Calculations on Zn2In3Ga4 (space group P-1) with r2SCAN meta-GGA yield a theoretical bandgap of 0.00 eV. With r²SCAN+rVV10, we obtain for CuSe2Br (space group P2_1/c) a mean Cu Bader volume of 14.6 Å3, a mean Se Bader volume of 26.6 Å3 and a mean Br Bader volume of 32.3 Å3. With r²SCAN+rVV10 shifted to the HSE06 gap, we obtain for Fr2Zn2S3 (space group C2/m) a n_∞ of 2.17, an optical permittivity ε_opt of 4.70, a refractive index at a wavelength of 589 nm of 2.26, a long-wavelength birefringence of 0.064, a birefringence at 589 nm of 0.081 and a ν_d of 15. With r2SCAN meta-GGA, we obtain for Ca4InGe3 (space group Pmm2) an imaginary part of the interband dielectric function at 0.5 eV of 8.2, an imaginary part of the interband dielectric function at 0.75 eV of 6.8, an imaginary part of the interband dielectric function at 1 eV of 10, an imaginary part of the interband dielectric function at 1.25 eV of 7.2, an imaginary part of the interband dielectric function at 1.5 eV of 9.3 and an imaginary part of the interband dielectric function at 2 eV of 14. With r2SCAN meta-GGA, we obtain for CaLa8Ir4 (space group C2/m) a Fermi-level DOS including spin-orbit effects of 0.80 per eV per atom and an atomisation energy per atom including spin-orbit effects of 5.10 eV/atom. With r2SCAN meta-GGA, we obtain for Ca3Ag2Ga9 (space group Immm) a compression modulus of 66 GPa. With r2SCAN meta-GGA, we obtain for Ag6AuIn (space group P-6m2) an absorption cross section per unit volume of a small sphere in water from 400 to 700 nm of 24 μm²/μm³ and an absorption cross section per unit volume of a small sphere in water from 700 to 1350 nm of 1.4 μm²/μm³. With r²SCAN+rVV10, we obtain for CsCmS4 (space group P4/nbm) a m_e* of 0.73 m_0. Calculations on CsBrF (space group I4/mmm) with r²SCAN+rVV10 yield a V/N of 29.8 Å³/atom. Calculations on RhGe4 (space group P3_121) with r2SCAN meta-GGA yield a plasma energy of 2.33 eV, an RMS Fermi velocity of 3.47 ×10⁵ m/s, a ρ_0 × λ of 33.3 ×10⁻¹⁶ Ω m², a minimum plasma frequency of 1.93 eV, a maximum Drude plasma frequency of 2.97 eV and a ρ × λ (best axis) of 21.4 ×10⁻¹⁶ Ω m². With r2SCAN meta-GGA, we obtain for Zr12AlSn3 (space group P4/mmm) a number of 5p electrons per tin atom in filled states of 3.1 and a centroid of the occupied Sn 5p PDOS (E_F = 0) of -3.07 eV. With r2SCAN meta-GGA, we obtain for iridium-193 Mössbauer spectra of HfCoIrZn (space group F-43m) an iridium isomer shift referenced to metallic iridium of 0.92 mm/s. Calculations on SrAg2SnSe3S (space group P1) with HSE06 hybrid DFT yield a theoretical minimum direct energy gap of 1.21 eV, a theoretical band gap in the presence of spin-orbit coupling of 0.72 eV and a theoretical minimum direct band gap with spin-orbit coupling of 1.21 eV. With r²SCAN+rVV10, we obtain for Cs5Cu3I2Cl6 (space group Cmcm) a pressure derivative of the band gap of 145 meV/GPa, a theoretical derivative of the band gap with respect to ln V of -2.89 eV, a theoretical derivative of the smallest direct gap with respect to ln V of -2.89 eV and a bulk modulus of 19.9 GPa. Calculations on Na2CdNiCl6 (space group R3) with HSE06 hybrid DFT yield a theoretical bandgap of 4.24 eV. Calculations on K4Sc3GaO8 (space group R-3m) with r²SCAN + SOC yield a spin splitting ΔE_VB of 0.00 meV, a VB spin-splitting coefficient α of 0.00 eV Å, a magnitude of the conduction-band spin splitting of 0.00 meV and a conduction-band spin-splitting coefficient α of 0.00 eV Å.